Simulation summary

Rb2PtF6 (P-3m1, #164)
functional: r²SCAN
pressure shift rate of the highest-frequency vibrational mode: 5.7 cm-1/GPa
mode Grüneisen parameter γ(ω_max): 0.28
lowest mode Grüneisen parameter γ_i, excluding modes below 50 cm-1: 0.15
bulk modulus B: 29 GPa

Ba4Ir3NbO12 (R-3m, #166)
functional: r²SCAN
pressure shift rate of the highest-frequency vibrational mode: 8.4 cm-1/GPa
mode Grüneisen parameter γ(ω_max): 1.54
lowest mode Grüneisen parameter γ_i, excluding modes below 50 cm-1: 0.48
bulk modulus B: 145 GPa

BaAg2SnSe2S2 (C2, #5)
functional: r2SCAN+rVV10
pressure shift rate of the highest-frequency vibrational mode: 6.4 cm-1/GPa
mode Grüneisen parameter γ(ω_max): 0.70
lowest mode Grüneisen parameter γ_i, excluding modes below 50 cm-1: 0.2
bulk modulus B: 37 GPa

CsAg(NO3)2 (C2/m, #12)
functional: r²SCAN
pressure shift rate of the highest-frequency vibrational mode: 8.6 cm-1/GPa
mode Grüneisen parameter γ(ω_max): 0.12
lowest mode Grüneisen parameter γ_i, excluding modes below 50 cm-1: -0.7
bulk modulus B: 21 GPa

Sr5(AsO4)3F (P63/m)
functional: r²SCAN
pressure shift rate of the highest-frequency vibrational mode: 5.5 cm-1/GPa
mode Grüneisen parameter γ(ω_max): 0.47
lowest mode Grüneisen parameter γ_i, excluding modes below 50 cm-1: -3.1
bulk modulus B: 75 GPa

B2 RuAl (Pm-3m)
functional: r²SCAN
pressure shift rate of the highest-frequency vibrational mode: 2.8 cm-1/GPa
mode Grüneisen parameter γ(ω_max): 1.94
lowest mode Grüneisen parameter γ_i, excluding modes below 50 cm-1: 1.94
bulk modulus B: 221 GPa
experiment: bulk modulus 208 GPa

Hf4CN3 (Pm-3m, #221)
functional: r²SCAN
pressure shift rate of the highest-frequency vibrational mode: 3.1 cm-1/GPa
mode Grüneisen parameter γ(ω_max): 1.45
lowest mode Grüneisen parameter γ_i, excluding modes below 50 cm-1: 1.2
bulk modulus B: 273 GPa

Na3B20 (Cmmm, #65)
functional: r²SCAN
pressure shift rate of the highest-frequency vibrational mode: 12.6 cm-1/GPa
mode Grüneisen parameter γ(ω_max): 1.48
lowest mode Grüneisen parameter γ_i, excluding modes below 50 cm-1: -0.02
bulk modulus B: 149 GPa

Ag2CuAsS4 (I-4, #82)
functional: r²SCAN
pressure shift rate of the highest-frequency vibrational mode: 7.5 cm-1/GPa
mode Grüneisen parameter γ(ω_max): 1.39
lowest mode Grüneisen parameter γ_i, excluding modes below 50 cm-1: 0.7
bulk modulus B: 65 GPa

Ag2CdSnTe4 (I-42m, #121)
functional: r2SCAN+rVV10
pressure shift rate of the highest-frequency vibrational mode: 5.2 cm-1/GPa
mode Grüneisen parameter γ(ω_max): 1.25
lowest mode Grüneisen parameter γ_i, excluding modes below 50 cm-1: -0.9
bulk modulus B: 44 GPa

chalcopyrite AgGaTe2
functional: r2SCAN+rVV10
pressure shift rate of the highest-frequency vibrational mode: 5.4 cm-1/GPa
mode Grüneisen parameter γ(ω_max): 1.29
lowest mode Grüneisen parameter γ_i, excluding modes below 50 cm-1: -0.5
bulk modulus B: 49 GPa
experiment: bulk modulus 35.7 GPa (chalcopyrite)

EuCuO2 (R-3m)
functional: r²SCAN
pressure shift rate of the highest-frequency vibrational mode: 6.5 cm-1/GPa
mode Grüneisen parameter γ(ω_max): 1.06
lowest mode Grüneisen parameter γ_i, excluding modes below 50 cm-1: 0.0
bulk modulus B: 104 GPa